{"compound": "barite-type EuSO4", "experimental value": "Curie-Weiss temperature = -4 K (BaSO4 type, fit over 83-343 K, magnetic susceptibility)", "method": "r2SCAN+U", "Curie temperature (Tc) [K]": 0.88, "MFA critical temperature Tc [K]": 1.1, "Curie-Weiss temperature θCW [K]": 1.1, "magnon energy bandwidth [meV]": 0.12, "spin-wave stiffness constant D [meV Å²]": 0.32, "exchange stiffness constant [pJ/m]": 0.01}
{"compound": "ZnV2Se4", "space_group": "I41/amd, #141", "method": "r2SCAN + SOC", "magnetocrystalline anisotropy K [MJ/m³]": -0.77, "magnetic anisotropy energy (MAE) [meV per magnetic atom]": -0.36}
{"compound": "Pb2(C2O4)Cl2", "space_group": "C2/m, #12", "system": "p-type conduction", "method": "HSE06 + SOC", "thermoelectric power at 300 K and a carrier density of 1e+18 cm⁻³ [μV/K]": 683, "thermoelectric power at 300 K and a carrier density of 1e+19 cm⁻³ [μV/K]": 485, "thermoelectric power at 300 K and a carrier density of 1e+20 cm⁻³ [μV/K]": 291, "thermoelectric power at 300 K and a carrier density of 1e+21 cm⁻³ [μV/K]": 128}
{"compound": "CaY2Au6", "space_group": "P6/mmm, #191", "method": "r²SCAN", "Vzz(Au) [×10²¹ V/m²]": 33.5, "EFG asymmetry parameter η at the Au site": 0.50, "size of the Au NMR quadrupolar coupling CQ [MHz]": 443, "highest NQR transition frequency for Au [MHz]": 231}
{"compound": "P41212 SiO2(100) on C2/m BiSe2(100)", "method": "r2SCAN+rVV10 with HSE06 band edges", "VBM of SiO2 relative to BiSe2 [eV]": -2.95, "CBM of SiO2 relative to BiSe2 [eV]": 3.91}
{"compound": "SrAu2Ge", "space_group": "Cmcm, #63", "system": "197Au Mössbauer parameters", "method": "r²SCAN", "Au Mössbauer ΔEQ [mm/s]": -2.01, "Vzz(Au) [×10²¹ V/m²]": -18.9, "EFG asymmetry parameter η at the Au site": 0.16}
{"compound": "FeRhSe2", "space_group": "P-4m2, #115", "method": "r2SCAN + SOC", "magnetocrystalline anisotropy K [MJ/m³]": 0.25, "magnetic anisotropy energy (MAE) [meV per magnetic atom]": 0.12}
{"compound": "tetragonal TaAs(001)/orthorhombic GeS(100)", "method": "r2SCAN+rVV10", "interfacial dipole [eV]": 0.40}
{"compound": "Sc2PtAuGa4", "space_group": "Amm2, #38", "method": "r²SCAN", "Vzz(Pt) [×10²¹ V/m²]": 11.7, "EFG asymmetry parameter η at the Pt site": 0.09, "Vzz(Au) [×10²¹ V/m²]": 11.7, "EFG asymmetry parameter η at the Au site": 0.37, "size of the Au NMR quadrupolar coupling CQ [MHz]": 154, "highest NQR transition frequency for Au [MHz]": 78.9}
{"compound": "Y4CoPd3", "space_group": "P4/mmm, #123", "method": "r2SCAN + SOC", "magnetocrystalline anisotropy K [MJ/m³]": -0.045, "magnetic anisotropy energy (MAE) [meV per magnetic atom]": -0.047}
{"compound": "Cu2CdSiSe2S2", "space_group": "C2, #5", "system": "substitutional N on the Se site (NSe)", "method": "HSE", "remark": "further charges may be stable", "trap level Et − Ev (-/0) [eV]": 0.32, "trap depth Ec − Et (-/0) [eV]": 1.55}
{"compound": "ThAu2", "space_group": "P6/mmm, #191", "system": "197Au Mössbauer parameters", "method": "r²SCAN", "Au Mössbauer ΔEQ [mm/s]": 4.57, "Vzz(Au) [×10²¹ V/m²]": 43.1, "EFG asymmetry parameter η at the Au site": 0.00}